First-principles data

When Y2Pt4CdGa (P-3m1) is calculated with PET-OMat-S (machine-learned potential), the bulk modulus is 119 GPa.
When C7H6ClN3O4S2 (P1) is calculated with rVV10 (remark: doubtful: the cell isn't fully relaxed), the mean electron mass is 4.32 electron masses.
We ran WC on CdGa4Sb4S (R3m) (+0.8% uniaxial strain along [11-20]) and found that its volume is 28.4 Å³ per atom.
We ran PET-MAD-S 1.6 (machine-learned potential) on ordered Cs0.25Rb0.25K0.5Cl (P2/m) and found that its volume is 35.1 Å³ per atom.
When Sc4NiZnAlGa (R3m) is calculated with PET-OMat-S (machine-learned potential), the lowest optical phonon at the zone centre (negative if imaginary) is 25.94 cm⁻¹.
We ran MACE-MPA-0 (machine-learned potential) on RbK4CuAs2 (R-3m) and found that its volume is 32.4 Å³ per atom.
We ran rVV10 on C5H12Se4 (I-4) and found that its elastic constant C11 is 20.17 GPa, its elastic constant C12 is 13.89 GPa, its elastic constant C13 is 7.62 GPa, its elastic constant C33 is 20.41 GPa and its elastic constant C44 is 0.07 GPa.
We ran EAM (force field) on CuMoFe2Pt4 (P4/mmm) (+1.5% isotropic strain within the (001) plane) and found that its volume is 13.6 Å³ per atom.
When r-BN (R3m) (4.5 GPa) is calculated with optB88-vdW, the mean electron mass is 0.48 electron masses.
We ran HSE06 on Ga5N2P2As (Imm2) (uniaxial strain ε = -2% along [010]) and found that its computed band gap is 1.11 eV.
We ran PBE+U on Cs2CrO3 (Cmce) and found that its lattice constant a is 6.063 Å, its lattice constant b is 12.84 Å and its lattice constant c is 14.19 Å.
When CaNiF6 (R-3) is calculated with PBEsol+U, the bulk modulus is 54 GPa.